Computed values

The (001) face of CuAuPd₃ (C2/c) (slab thickness = 4.5 Å) was studied in SevenNet-0 (machine-learned potential), where its surface energy per unit area equals 1.17 J/m2.

Ta₆CN₅ (Amm2) was studied in vdW-DF-C09 (remark: doubtful: it includes the strain energy of another functional's geometry), where its energy of mixing ΔE_mix (reference states: TaN and TaC, both in space group P6̄2m) equals -51.59 meV atom⁻¹.

rhombohedral La2MnNiO6 (R-3) was studied in r2SCAN+rVV10, where its maximum atom-resolved spin moment equals 2.762 μ_B. Experiment gives La2MnNiO6 (double perovskite) an ordered moment of 3 μB (ceramic, for Mn, neutron diffraction).

In₂BiLaO₆ (Pmn2₁) was studied in MACE-MPA-0 (machine-learned potential), where its ω_max(Γ) of the simulation cell equals 550.9 cm⁻¹ and its energy of mixing ΔE_mix (reference states: BiInO₃ and LaInO₃, both in space group Pnma) equals 1.636 meV atom⁻¹.